Calculated properties

Task: estimate the DFT-LDA result for the Al2PAs(11-20) surface [P3m1] (5.9 Å film).
Answer: surface energy 0.95 J/m^2

Task: estimate the GGA-PBEsol result for the titanium(III) nitride(001) surface (14.7 Å film).
Answer: surface energy 1.55 J/m^2

Q: What does PET-OMat-S (machine-learned potential) give for the orthorhombic platinum monosilicide(010) surface [Pnma] (7.2 Å film)?
A: The surface energy is 1.39 J/m^2.

Q: What does PET-OMAD-S (machine-learned potential) give for the (100) surface of In2AlAs3 [I-4m2] (4.2 Å film)?
A: The surface energy is 0.53 J/m^2.

Task: estimate the PET-OMAD-S+D3(BJ) (machine-learned potential) result for the baddeleyite-type hafnium dioxide(010) surface (7.8 Å film).
Answer: surface energy 3.21 J/m^2

Q: What does GGA-PBEsol give for the W2GeSi3(010) surface [Amm2] (9.2 Å film) (remark: doubtful: it includes the strain energy of another functional's geometry)?
A: The surface energy is 2.36 J/m^2.

Task: estimate the r²SCAN result for the (001) surface of Cs3HF2 [Immm] (12.8 Å film).
Answer: surface energy 0.30 J/m^2

Task: estimate the GGA-PBE result for the (10-10) surface of KAlMo2O8 [P-3m1] (9.7 Å film).
Answer: surface energy 1.90 J/m^2

Q: What does GGA-PBE give for the (001) surface of MgO [Fm-3m] (6.3 Å film)?
A: The surface energy is 0.95 J/m^2.
As measured, the (001) surface of MgO (Fm-3m) has a surface energy of 1.2 J/m² ((001) face, extrapolated to 0 K, cleavage or contact angle).

Task: estimate the GGA-PBEsol result for the NiZnAs2Te2(100) surface [Pmn21] (8.7 Å film).
Answer: surface energy 0.18 J/m^2

Task: estimate the r²SCAN+SOC result for the Mg2CdZn2S5(11-20) surface [R3m] (3.9 Å film) (remark: doubtful: it includes the strain energy of another functional's geometry).
Answer: surface energy 0.43 J/m^2

Task: estimate the r²SCAN result for the pyrite-type silicon diphosphide(001) surface [Pa-3] (8.5 Å film) (remark: doubtful: it includes the strain energy of another functional's geometry).
Answer: surface energy 0.61 J/m^2